r²SCAN+rVV10 run on polar orthorhombic (Pca21) HfO2 with Al on 6.25% of the cation sites and compensating vacancies on 1.56% of the O sites, with the dopants filling adjacent cation planes in turn, normal to the polar phase's b axis, stress-free, Hf30Al2O63 cell (remark: not checked against measurements) finished: unit-cell edge length a = 5.232 Å, cell parameter b = 5.004 Å, unit-cell edge c = 5.045 Å
PBE0-D3(BJ)//ωB97X-D3(BJ) run on gas-phase silylation Ir(C2H4)2Cp + SiH4 → Ir(C2H4)2(SiH3) + CpH (remark: not checked against measurements) finished: TS enthalpy at 298 K relative to separated reactants (singlet pathway, step 2 of 2) = 100.9 kJ mol⁻¹